Calculated properties

We ran r²SCAN with HSE06 band edges on Bi on Al's site in α-AlF3 (remark: spin-orbit coupling matters here, and is left out; a charge may not be stable; the host's gap may be too narrow) and found that its (0/-) acceptor level above the valence band is 9.19 eV and its (0/-) acceptor level below the conduction band is 1.32 eV.
We ran DD-r²SCAN on the silicon–vacancy complex (Si$_{Al}$–Va$_{La}$) in rhombohedral AlLaO$_{3}$ (charge-state-specific ground-state geometry) (remark: its two charges lie on unlike sites or axes; not checked against measurements) and found that its (-/2-) double acceptor level above the valence band is 1.13 eV.
When a palladium-on-titanium substitution (Pd$_{Ti}$) in rhombohedral ordered PbZr$_{0.5}$Ti$_{0.5}$O$_{3}$ in R3m is calculated with G0W0@r²SCAN + r²SCAN relaxation energies (remark: less sure for a partly filled d or f shell; a charge may not be stable; the host's gap is unsure; not converged with the cell's size; not checked against measurements), the (0/-) acceptor level above the valence band is 2.16 eV.
We ran DD-r²SCAN on a silicon-on-hafnium antisite defect (Si$_{Hf}$) in tetragonal HfSiO$_{4}$ in I4$_{1}$/amd (μ$_{tot}$(q = 0) = 0 μB, μ$_{tot}$(q = -1) = 1 μB) and found that its (0/-) acceptor level above the valence band is 5.83 eV and its (0/-) acceptor level below the conduction band is 2.75 eV.
When a molybdenum-on-aluminum substitution (Mo$_{Al}$) in wurtzite AlN in P6$_{3}$mc (μ$_{tot}$(q = +2) = 1 μB, μ$_{tot}$(q = +1) = 2 μB) is calculated with DD-r²SCAN, the (2+/+) double donor level above the valence band is 1.95 eV and the (2+/+) double donor level below the conduction band is 4.70 eV.
When amorphous gallium zinc oxide (1:1 Ga:Zn) with one O replaced by N (O site, d(O–Ga) = 1.85, 1.89 Å and d(O–Zn) = 2.12, 2.25 Å in the pristine structure) is calculated with DFT-r2SCAN (remark: a learned potential made the glass; not checked against measurements, and a related check on crystals missed; one site in one model), the (+/-) transition level above the valence band is 0.33 eV.
We ran r²SCAN with HSE06 band edges on an arsenic-on-lanthanum substitution (As$_{La}$) in C-type La$_{2}$O$_{3}$ (substitutional site 8a, coordination number 6 with O ligands, mean bond length at the site 2.45 Å) (remark: r2SCAN misplaces the host's 4f levels; the host's gap may be too narrow) and found that its (2+/0) transition level above the valence band is 1.93 eV and its (2+/0) transition level below the conduction band is 3.00 eV.
When interstitial Ag in a-SiCN:H with 21 at.% H (average of the lowest-energy sites of the cells) is calculated with r²SCAN+rVV10 on r²SCAN geometries (remark: not checked against measurements; the glass is a bond-switching model; the guest binds to a flaw of the glass in some cells; charge or spin leaves the guest in some cells), the (0/-) acceptor level above the valence band is 1.45 eV.